Calculated properties

With RPBE on r²SCAN geometries, we obtain for the recoil ejection of F from the surface of TiN(111), with a full layer of F in the places of the next N (kick along the outward normal to the F atom, which has 3 F-Ti bonds to the surface and lies 0.02 Å below the highest atom, 0.93 nm² cell at 0 K) (remark: not checked against measurements) a neutral F removal energy at frozen geometry of 5.90 eV.

With DFT (r2SCAN), we obtain for an In atom (bonded to 7 O; 3.94 Å from the defect) at an O vacancy holding one H (charge +1; as H on metal; the missing O was bonded to 4 In; nearest metals In at 2.0 Å, In at 2.2 Å, In at 2.3 Å, In at 2.6 Å and In at 3.6 Å) in amorphous ternary oxide containing indium and gallium in a mole ratio of 2 to 1 (remark: not checked against measurements; a learned potential made the glass; without the cell's charged background, about 0.2 eV higher per unit of positive charge; with the core hole its sign may differ) a ΔEB(In 1s, initial state) with respect to the pristine-film In average of -0.17 eV and an initial-state chemical shift of the In 1s XPS binding energy from the same atom's defect-free value of 0.15 eV.

With PBEsol ΔSCF on HSE06 geometries, we obtain for an O atom (bonded to 1 Al at 1.77 Å and 2 In at 2.07 to 2.15 Å; 2.5 Å from the defect's centre; 2.0 Å into the amorphous In3GaZn2O8 from the interface) at an O vacancy with added S (charge +4; 1.3 Å into the amorphous In3GaZn2O8 from the interface) in a stack of a-Al2O3-coated a-In3GaZn2O8 (remark: atoms' shifts narrowly missed their lab check; one small model of the interface; includes a wider rearrangement of the stack; atoms move off their sites; the passivant doesn't stay bonded at the defect) a XPS binding-energy shift of O 1s from the same atom's defect-free value of 1.35 eV, a contribution of initial-state effects to the oxygen 1s XPS shift compared with the same atom without the defect of 1.73 eV and a screening part of the defect-induced O 1s core-level shift (same atom, with vs. without the defect) of -0.38 eV.

Calculations on a wurtzite Al0.67Sc0.33N(0001) film sandwiched between two W(110) electrodes under short-circuit boundary conditions (8 cation planes thick, ordered alloy with zigzag chains of the rarer cation, bcc W strained to fit the film, abrupt single-domain model, with 1/3 N added for each outermost cation at its top interface, polarized toward the top interface) with PBEsol on r²SCAN+rVV10 geometries (remark: the same calculation in HSE06 missed its lab check) yield an electron injection barrier at the electrode from which the polarization points away of 0.73 eV, an electron barrier Φe at the interface with positive bound polarization charge of 1.32 eV, a hole Schottky barrier height with polarization pointing away from the interface of 2.13 eV and a p-type Schottky barrier with polarisation pointing towards the interface of 1.54 eV.